Simulation summary

[HSE06] TiAlRu in Pmma: computed bandgap energy = 0.00 eV
[SevenNet-0 (machine-learned potential)] orthorhombic AlPtCoTi in Pmma, orthorhombic, uniaxially strained by +1.5% along [010]: energy difference ΔE with respect to the unstrained lattice = 0.937 meV/atom, uniaxial stress (tension positive) = 1.442 GPa
[rVV10] triclinic C4H12F4O2Se2Sn2 in P-1, triclinic, at a pressure of 1.5 GPa: volume per atom = 11.0 Å^3/atom
[BEEF-vdW] orthorhombic AlMnLu in Imma, orthorhombic: net spin moment = 0.00 μ_B/atom
[SevenNet-l3i5 (machine-learned potential)] BaGa2Al2O7 in R32: lowest zone-centre optic mode frequency (negative when imaginary) = -82.88 1/cm
[rMS-RPBEl] orthorhombic Ni3Pt2CoGeSi5 in Pmm2, orthorhombic: density of states within about 0.4 eV of the Fermi energy = 0.269 states/eV per atom
[PBEsol] orthorhombic Ga3InAsSb3 in Amm2, orthorhombic: elastic Debye temperature θ_D = 244.8 K
[optB88-vdW] trigonal PtGe2SSe2 in P3m1, trigonal: volume per atom = 21.1 Å^3/atom
[MACE-MPA-0 (machine-learned potential)] orthorhombic RhCu3Y2B4C2 in C222, orthorhombic: lowest zone-centre optic mode frequency (negative when imaginary) = 90.35 1/cm
[r2SCAN+rVV10] orthorhombic Sn3Zn6In2Sr4Ge5 in Fmm2, orthorhombic, (001)-plane biaxial strain: +1.5%: density of states within about 0.4 eV of the Fermi energy = 0.194 states/eV per atom, energy difference ΔE with respect to the unstrained lattice = 3.966 meV/atom, average in-plane stress (σ_xx + σ_yy)/2 (tensile > 0) = 1.738 GPa
[PET-MAD-S 1.6 (machine-learned potential)] BaSeCl in Immm: volume per atom = 34.0 Å^3/atom
[PBEsol] orthorhombic GaPtV in Cmcm, orthorhombic, uniaxially strained by -1.5% along [010]: a = 4.357 Å, unit cell dimension b = 7.423 Å, lattice parameter c = 5.258 Å, density ρ = 12.33 g/cm3, ⟨d_NN⟩ = 2.533 Å, shortest center-to-vertex distance in the Pt coordination polyhedron = 2.485 Å